First-principles data

According to HSE06 hybrid DFT, a pair made of a substitutional lanthanum impurity at the aluminum site and a substitutional yttrium impurity at the aluminum site in α-aluminium oxide (charge +1, spin 1/2, about C1 symmetry, nucleus: Al with 6 O at 1.84 to 1.97 Å, 1.87 Å from the atom with the most spin) (remark: the isotropic part lacks core polarization) has an isotropic component of the aluminum-27 hyperfine interaction of -10.6 MHz and a ²⁷Al anisotropic hyperfine constant b (A∥ = a + 2b) of 0.70 MHz.